Q: What does r2SCAN+rVV10 give for the 119Sn Mössbauer spectrum of CdSnSbAs [Cc, No. 9]?
A: The tin isomer shift referenced to SnO2 or CaSnO3 is 1.90 mm/s, the Sn quadrupole splitting is 0.09 mm/s, the Vzz at the Sn nucleus is -0.98 ×10²¹ V/m² and the electric field gradient asymmetry η at the tin nucleus is 0.84.

Task: estimate the r2SCAN result for LaZn3P3 [Pnma].
Answer: Bader volume averaged over La sites 21.4 Å³, Bader volume averaged over Zn sites 13.7 Å³ and Bader volume averaged over P sites 24.8 Å³

Task: estimate the r2SCAN result for Pd5BiAs [P4/mmm, No. 123].
Answer: absorption cross section per particle volume (C_abs/V) for a small sphere immersed in water, 400 to 700 nm 17 μm²/μm³ and absorption cross section per particle volume (C_abs/V) for a small sphere immersed in water, 700 to 1350 nm 5.1 μm²/μm³

Task: estimate the r2SCAN+rVV10 shifted to the HSE06 gap result for C16H17BrN2O4 [P-1].
Answer: threshold energy for direct absorption of 1 per micrometer 3.35 eV, calculated energy difference ΔE (absorption onset minus band gap) 0.04 eV, threshold energy for direct absorption of 10 per micrometer 3.41 eV, direct optical absorption coefficient α at λ = 589 nm 0.00 per μm and ideal solar conversion efficiency of a 0.5 micron thick PV cell without phonon-assisted absorption 1.7 %

Task: estimate the r2SCAN shifted to the HSE06 gap result for BaGeSi3O9 [P-6c2, No. 188].
Answer: n∞ 1.64, ion-clamped dielectric constant 2.70, refractive index at a wavelength of 589 nm 1.66, birefringence Δn at long wavelengths 0.014, birefringence value (Δn) at λ = 589 nm 0.015 and Abbe number Vd 76

Q: What does r2SCAN+U give for Fr2RbV3F12 [R-3, No. 148]?
A: The distance between the nearest vanadium and fluorine atoms is 1.88 Å, the distance between the nearest rubidium and fluorine atoms is 2.77 Å and the distance between the nearest francium and fluorine atoms is 3.03 Å.

Q: What does r2SCAN give for Sc3TaRh4 [P4/mmm, No. 123]?
A: The R at λ = 450 nm is 35 %, the R at λ = 550 nm is 44 %, the R at λ = 633 nm is 54 % and the R at λ = 650 nm is 56 %.

Task: estimate the r2SCAN result for Ba2SrRhO6 [Fm-3m, No. 225].
Answer: band-gap shift per unit pressure 9.2 meV/GPa, calculated band gap volume deformation potential -1.02 eV, calculated direct-gap volume deformation potential aV -1.02 eV, log-log slope of magnetic moment versus volume 0.12 and K 111 GPa

Q: What does r2SCAN + spin-orbit coupling give for SrSn2I6 [C2/m]?
A: The spin splitting of the valence band is 0.00 meV, the valence-band linear Rashba/Dresselhaus spin-splitting coefficient is 0.00 eV Å, the conduction-electron spin splitting is 0.00 meV and the linear spin-splitting coefficient of the conduction band is 0.00 eV Å.

Task: estimate the r2SCAN result for Ca2NiRhSn4 [Amm2, No. 38].
Answer: Bader volume averaged over Ca sites 14.2 Å³, Bader volume averaged over Ni sites 17.6 Å³, Bader volume averaged over Rh sites 23.0 Å³ and Bader volume averaged over Sn sites 26.6 Å³

Q: What does r2SCAN give for La4NiIn12 [Im-3m, No. 229]?
A: The absorptive part of the interband relative permittivity at 3 eV is 8.8 and the absorptive part of the interband relative permittivity at 5 eV is 8.2.

Q: What does r2SCAN give for TlCuOsO5 [C2/c]?
A: The density of states at the Fermi energy including spin-orbit interaction is 0.11 per eV per atom.

Task: estimate the r2SCAN result for Zr4NiZn3 [P4/mmm, No. 123].
Answer: maximum ρλ over the transport axes 102 ×10⁻¹⁶ Ω m²

Q: What does r2SCAN give for CaCuTeF [P4/nmm, No. 129]?
A: The calculated VBM–CBM gap is 2.22 eV.

Task: estimate the r2SCAN result for Ca3Al4Si2 [C2/m, No. 12].
Answer: Fermi-level density of states 0.31 per eV per atom

Q: What does r2SCAN give for CsAgC2 [P42/mmc]?
A: The hole effective mass in the ab plane is 1.0 m₀ and the hole effective mass along [001] is 8.6 m₀.

Q: What does r2SCAN give for La2NiIn10 [I4/mmm, No. 139]?
A: The PDOS(EF) of lanthanum 5d orbitals per eV per atom of La is 0.31, the PDOS(EF) of lanthanum 4f orbitals per eV per atom of La is 0.14, the PDOS(EF) of nickel 3d orbitals per eV per atom of Ni is 0.36, the PDOS(EF) of indium 5s orbitals per eV per atom of In is 0.060 and the PDOS(EF) of indium 5p orbitals per eV per atom of In is 0.14.

Task: estimate the r2SCAN+rVV10 result for NiVTe2 [Pmna, No. 53].
Answer: heat of formation -0.41 eV/atom

Task: estimate the r2SCAN result for vanadium antimonate [I41md, No. 109].
Answer: Vzz at the V nucleus -7.34 ×10²¹ V/m², electric field gradient asymmetry η at the vanadium nucleus 0.82, magnitude of e²qQ/h at the V site 9.23 MHz, highest-frequency V NQR line 1.84 MHz, Vzz at the Sb nucleus -5.09 ×10²¹ V/m² and electric field gradient asymmetry η at the antimony nucleus 0.69

Q: What does r2SCAN give for Sc4Se5S [C2/m]?
A: The R at λ = 450 nm is 41 %, the R at λ = 550 nm is 39 %, the R at λ = 633 nm is 34 % and the R at λ = 650 nm is 33 %.

Task: estimate the r2SCAN result for Li3U2PuS6 [C2/m, No. 12].
Answer: Fermi-level density of states 0.21 per eV per atom

Q: What does r2SCAN give for ZnTiO3 [R-3c]?
A: The distance between the nearest zinc and oxygen atoms is 1.93 Å and the distance between the nearest titanium and oxygen atoms is 1.96 Å.

Q: What does r2SCAN give for YMg11In [C2/m, No. 12]?
A: The real permittivity ε′ at 633 nm is -25 and the imaginary permittivity ε″ at 633 nm is 24.

Task: estimate the r2SCAN+U result for BaV(SO4)2 [R-3, No. 148].
Answer: total magnetic moment per atom 0.25 μB/atom

Q: What does r2SCAN give for CaLa2Au8 [C2/m]?
A: The magnitude of e²qQ/h at the La site is 37.7 MHz and the highest-frequency La NQR line is 7.98 MHz.

Q: What does r2SCAN give for La3PdN [Pnma, No. 62]?
A: The atomic volume is 24.9 Å3/atom.

Task: estimate the r2SCAN+U result for RbCeSn2Cl8 [C2/m, No. 12].
Answer: me* along b 22 m₀

Q: What does r2SCAN+U give for Gd2Mo2O7 [I41/a, No. 88]?
A: The molecular-field ordering temperature is 223 K and the Weiss temperature is 14 K.
In the lab, Gd2Mo2O7 (pyrochlore, Fd-3m) shows a Curie-Weiss temperature of 66.3 K.

Task: estimate the r2SCAN result for MgCo2In5 [P42/m, No. 84].
Answer: μ_0M_s 0.072 T and electron spin polarisation at εF 81 %

Task: estimate the r2SCAN result for ScAgIn [P63/mmc, No. 194].
Answer: μ_0M_s 0.075 T and electron spin polarisation at εF 41 %

Task: estimate the r2SCAN result for ordered ZnSn0.5Si0.5As2 [I-4, No. 82].
Answer: average Bader charge of Zn 0.59 e, average Bader charge of Sn 0.83 e, average Bader charge of Si 1.27 e and average Bader charge of As -0.82 e

Task: estimate the r2SCAN shifted to the HSE06 gap result for Dy2Zn(SO4)2(TeO3)2 [P-1, No. 2].
Answer: n (λ = 589 nm, E at 30° to c) 1.78, n(589 nm) at 53° from the b axis 1.85 and refractive index at 589 nm in a direction 20° from the a axis 1.87